Simulation summary

BiMgZn, neutral Mg-on-Bi antisite defect in a sheet, 24-atom cell, from the pure elements
functional: DFT-LDA
remark: doubtful: it includes the strain energy of another functional's geometry
formation energy: 0.90 eV

monoclinic Al7Cu2Sc3 in C2/m, neutral vacant Al site (6-fold site), 36-atom cell, from the pure elements
functional: DFT (PBEsol)
formation energy: 1.70 eV

cubic Co4NbNi in F-43m, neutral Ni-on-Co antisite defect, 24-atom cell, from the pure elements
functional: r2SCAN-L
remark: doubtful: it includes the strain energy of another functional's geometry
formation energy: -0.13 eV

rhombohedral GaMg2O6Pt in R3, neutral Ga-on-Pt antisite defect, 40-atom cell, from the pure elements
functional: hybrid DFT (HSE06)
remark: doubtful: it includes the strain energy of another functional's geometry
formation energy: -1.47 eV

tetragonal Ba2SrZn in P4/mmm, neutral interstitial Zn, 32-atom cell, from the pure elements
functional: DFT (r2SCAN)
formation energy: -0.09 eV

monoclinic Ba4Bi2O in P21/m, neutral vacant Ba site (site 3 of 3), 28-atom cell, from the pure elements
functional: PBEsol+D3
remark: doubtful: it includes the strain energy of another functional's geometry
formation energy: 3.95 eV

ScMnFe4 in F-43m, neutral Sc-on-Fe antisite, 24-atom cell, from the pure elements
functional: MACE-MPA-0 (machine-learned potential)
formation energy: 1.05 eV

La3Ni8Au in Cm, neutral La vacancy (next to 4 La and 12 Ni), 36-atom cell, from the pure elements
functional: r2SCAN+SOC
remark: doubtful: it includes the strain energy of another functional's geometry
formation energy: 1.28 eV

InGa2As3 in P-4m2, neutral Ga-on-As antisite (site 2 of 3), 24-atom cell, from the pure elements
functional: r2SCAN+D3(BJ)+SOC
remark: doubtful: it includes the strain energy of another functional's geometry
formation energy: 2.01 eV

YSeF in Pnma, neutral H interstitial, 24-atom cell, from the pure elements
functional: DFT (PBEsol)
formation energy: 1.79 eV

Au6Cu2Ga in C2/m, neutral Au-on-Ga antisite, 36-atom cell, from the pure elements
functional: DFT (r2SCAN)
formation energy: 0.37 eV

triclinic Al2GaY8 in P-1, neutral Ga-on-Al antisite defect, 33-atom cell, from the pure elements
functional: PET-OMAD-S (machine-learned potential)
formation energy: -0.56 eV

matlockite-type BaFCl in P4/nmm, neutral Ba interstitial, 24-atom cell, from the pure elements
functional: SevenNet-0 (machine-learned potential)
formation energy: 2.73 eV

orthorhombic ordered BaIn0.5Ga1.5 in Fmmm, neutral vacant In site, 24-atom cell, from the pure elements
functional: DFT (r2SCAN)
formation energy: 1.66 eV

CaAl2As2 in R-3m, neutral Ca vacancy, 65-atom cell, from the pure elements
functional: DFT (PBEsol)
remark: doubtful
formation energy: 3.08 eV

MgCd3SeTe3 in R3m, neutral Te vacancy (site 3 of 3), 32-atom cell, from the pure elements
functional: LAK
remark: doubtful: it includes the strain energy of another functional's geometry
formation energy: 2.36 eV

Y5Si3 in I4/mcm, neutral N interstitial, 32-atom cell, Y-rich
functional: rMS-RPBEl
remark: doubtful: it includes the strain energy of another functional's geometry
formation energy: -2.52 eV

hexagonal Ir3La7 in P63mc, neutral vacant La site (site 3 of 3), 40-atom cell, La-rich
functional: hybrid DFT (HSE06)
remark: doubtful: it includes the strain energy of another functional's geometry
formation energy: 1.87 eV

CaZnO2 in Pnma, neutral Ca vacancy, 32-atom cell, from the pure elements
functional: SevenNet-l3i5 (machine-learned potential)
formation energy: 7.07 eV

trigonal C2Ge2Si3Sn in P3m1, neutral vacant Sn site (site 2 of 2), 48-atom cell, from the pure elements
functional: DFT-LDA
remark: doubtful: it includes the strain energy of another functional's geometry
formation energy: 0.72 eV

cubic Zr in Fm-3m, neutral vacancy, 27-atom cell, from the pure elements
functional: r2SCAN+SOC
remark: doubtful: it includes the strain energy of another functional's geometry
formation energy: 2.24 eV
experiment: Zr (β (bcc), Im-3m): vacancy formation energy 1.75 eV

monoclinic AlGe2O7Y in C2, neutral interstitial O, 33-atom cell, from the pure elements
functional: DFT (PBEsol)
formation energy: 1.15 eV

cubic In3N4Y in Pm-3m, neutral vacant N site (next to 6 In), 32-atom cell, from the pure elements
functional: PET-OMAD-S (machine-learned potential)
formation energy: 1.14 eV

trigonal C2S2Ti3Zr in P3m1, neutral vacant Ti site (site 3 of 3), 32-atom cell, from the pure elements
functional: r2SCAN+SOC
formation energy: 4.79 eV

orthorhombic FeMn2Ni7Pt2 in Cmmm, neutral vacant Ni site (next to 2 Fe, 2 Mn and 8 Ni), 24-atom cell, from the pure elements
functional: PET-OMat-S (machine-learned potential)
formation energy: 1.84 eV

CdHg5STe5 in Cm, neutral H interstitial, 36-atom cell, from the pure elements
functional: DFT (PBEsol)
remark: doubtful
formation energy: 0.52 eV

cubic Li2NaSb in Fm-3m, neutral Na-on-Li antisite defect, 32-atom cell, from the pure elements
functional: DFT (r2SCAN)
formation energy: 0.54 eV

tetragonal In3Pd12W in P4/mmm, neutral vacant Pd site (site 4 of 5), 32-atom cell, from the pure elements
functional: DFT (PBEsol)
formation energy: 1.99 eV

tetragonal AsLaNiRhSn in P4/nmm, neutral B interstitial, 30-atom cell, from the pure elements
functional: DFT (PBEsol)
formation energy: 1.30 eV

monoclinic Ba2CuO7Si2 in C2/c, neutral Ar interstitial, 24-atom cell, from the pure elements
functional: PET-OMat-S (machine-learned potential)
formation energy: 2.04 eV

ZnAl5S8 in I-4m2, neutral Al vacancy (4-fold site), 28-atom cell, from the pure elements
functional: vdW-DF2
remark: doubtful: it includes the strain energy of another functional's geometry
formation energy: 0.15 eV

rhombohedral As4GeS3Y8 in R-3m, neutral As-on-S antisite defect, 32-atom cell, from the pure elements
functional: DFT (r2SCAN)
formation energy: 1.08 eV